Simulation summary

We ran r²SCAN+rVV10 on Zr$_3$AlO [No. 63] and found that its elongation of the equilibrium crystal shape is 1.07, its flatness of the Wulff construction is 1.06, its percentage of total facet area from the dominant form in the equilibrium morphology is 25 %, its weighted surface energy of the Wulff shape is 2.001 J/m2, its E$_{form}$ (5 nm NP) is -1.175 eV per atom and its Wulff shape sphericity Ψ is 0.95. When Ti$_2$Mo$_4$Si$_5$ [No. 72] is calculated with r2SCAN meta-GGA, the elongation of the equilibrium crystal shape is 1.06, the flatness of the Wulff construction is 1.069, the percentage of total facet area from the dominant form in the equilibrium morphology is 20 %, the weighted surface energy of the Wulff shape is 2.25 J/m2, the E$_{form}$ (5 nm NP) is -0.322 eV per atom and the Wulff shape sphericity Ψ is 0.97. When Pd$_5$Ag$_2$Bi [No. 139] is calculated with r2SCAN meta-GGA, the elongation of the equilibrium crystal shape is 1.01, the flatness of the Wulff construction is 1, the weighted surface energy of the Wulff shape is 1.149 J/m2, the E$_{form}$ (5 nm NP) is -0.016 eV per atom and the Wulff shape sphericity Ψ is 0.93. We ran r2SCAN meta-GGA on GdThBi$_2$ [No. 166] and found that its elongation of the equilibrium crystal shape is 1, its flatness of the Wulff construction is 1, its weighted surface energy of the Wulff shape is 0.56 J/m2 and its E$_{form}$ (5 nm NP) is -0.754 eV per atom. When TaS [P-6m2] is calculated with r2SCAN meta-GGA (remark: with most of the surface rearranged), the elongation of the equilibrium crystal shape is 1, the flatness of the Wulff construction is 1.08, the percentage of total facet area from the dominant form in the equilibrium morphology is 72 %, the weighted surface energy of the Wulff shape is 0.681 J/m2, the E$_{form}$ (5 nm NP) is -0.716 eV per atom and the Wulff shape sphericity Ψ is 0.93. We ran r²SCAN+rVV10 on NiAs-type BaO and found that its elongation of the equilibrium crystal shape is 1.03, its flatness of the Wulff construction is 1, its percentage of total facet area from the dominant form in the equilibrium morphology is 34 %, its weighted surface energy of the Wulff shape is 0.84 J/m2, its E$_{form}$ (5 nm NP) is -2.690 eV per atom and its Wulff shape sphericity Ψ is 0.96. We ran r²SCAN+rVV10 on ordered In$_{0.5}$Al$_{0.5}$Sb [No. 115] and found that its elongation of the equilibrium crystal shape is 1.01, its flatness of the Wulff construction is 1, its percentage of total facet area from the dominant form in the equilibrium morphology is 58 %, its weighted surface energy of the Wulff shape is 0.662 J/m2, its E$_{form}$ (5 nm NP) is -0.045 eV per atom and its Wulff shape sphericity Ψ is 0.94. When Ca2ScSbO6 [P21/c] is calculated with r2SCAN meta-GGA, the elongation of the equilibrium crystal shape is 1.03, the flatness of the Wulff construction is 1.01, the percentage of total facet area from the dominant form in the equilibrium morphology is 23 %, the weighted surface energy of the Wulff shape is 1.46 J/m2, the E$_{form}$ (5 nm NP) is -2.824 eV per atom and the Wulff shape sphericity Ψ is 0.935. We ran r2SCAN meta-GGA on HfZn [No. 221] and found that its elongation of the equilibrium crystal shape is 1, its flatness of the Wulff construction is 1, its percentage of total facet area from the dominant form in the equilibrium morphology is 40 %, its weighted surface energy of the Wulff shape is 2.03 J/m2, its E$_{form}$ (5 nm NP) is 0.039 eV per atom and its Wulff shape sphericity Ψ is 0.98. When TiPt$_8$ [No. 139] is calculated with r2SCAN meta-GGA, the elongation of the equilibrium crystal shape is 1.11, the flatness of the Wulff construction is 1, the percentage of total facet area from the dominant form in the equilibrium morphology is 51 %, the weighted surface energy of the Wulff shape is 1.938 J/m2, the E$_{form}$ (5 nm NP) is -0.253 eV per atom and the Wulff shape sphericity Ψ is 0.94. We ran r²SCAN+rVV10 on Sc$_5$Sb$_2$ [No. 63] and found that its elongation of the equilibrium crystal shape is 1.01, its flatness of the Wulff construction is 1.12, its weighted surface energy of the Wulff shape is 1.18 J/m2, its E$_{form}$ (5 nm NP) is -0.539 eV per atom and its Wulff shape sphericity Ψ is 0.91. When Li$_{14}$MgAu [No. 38] is calculated with r²SCAN+rVV10, the elongation of the equilibrium crystal shape is 1.01, the flatness of the Wulff construction is 1.013, the percentage of total facet area from the dominant form in the equilibrium morphology is 22 %, the weighted surface energy of the Wulff shape is 0.58 J/m2, the E$_{form}$ (5 nm NP) is 0.008 eV per atom and the Wulff shape sphericity Ψ is 0.97. We ran r²SCAN+rVV10 on Sr$_3$Bi$_2$O [No. 63] and found that its elongation of the equilibrium crystal shape is 1.02, its flatness of the Wulff construction is 1.19, its percentage of total facet area from the dominant form in the equilibrium morphology is 21 %, its weighted surface energy of the Wulff shape is 0.669 J/m2, its E$_{form}$ (5 nm NP) is -1.502 eV per atom and its Wulff shape sphericity Ψ is 0.95. When Sr$_6$In$_2$O [No. 225] is calculated with r²SCAN+rVV10 (remark: with most of the surface rearranged), the elongation of the equilibrium crystal shape is 1, the flatness of the Wulff construction is 1, the weighted surface energy of the Wulff shape is 0.623 J/m2, the E$_{form}$ (5 nm NP) is -0.777 eV per atom and the Wulff shape sphericity Ψ is 0.98. When Y$_5$GeS$_4$ [No. 87] is calculated with r²SCAN+rVV10, the elongation of the equilibrium crystal shape is 1, the flatness of the Wulff construction is 1.013, the weighted surface energy of the Wulff shape is 0.90 J/m2, the E$_{form}$ (5 nm NP) is -1.938 eV per atom and the Wulff shape sphericity Ψ is 0.82. We ran r2SCAN meta-GGA on HfMoN [No. 129] and found that its elongation of the equilibrium crystal shape is 1, its flatness of the Wulff construction is 1.37, its percentage of total facet area from the dominant form in the equilibrium morphology is 56 %, its weighted surface energy of the Wulff shape is 1.935 J/m2, its E$_{form}$ (5 nm NP) is -1.041 eV per atom and its Wulff shape sphericity Ψ is 0.81.